Computed values

diamond cubic silicon (Fd-3m), (C_i + Sn_Si) complex, charge -1, spin 1/2, about Cs symmetry, nucleus: Si with 4 Si at 2.33 to 2.36 Å, 3.72 Å from the atom with the most spin, mean of 2 alike | DFT-HSE06 (remark: probably depends on the cell's size; the isotropic part lacks core polarization) | ²⁹Si principal hyperfine coupling constant (smallest in magnitude): -18.7 MHz | median-magnitude eigenvalue of A(²⁹Si): -19.7 MHz | ²⁹Si principal hyperfine coupling constant of largest magnitude: -27.1 MHz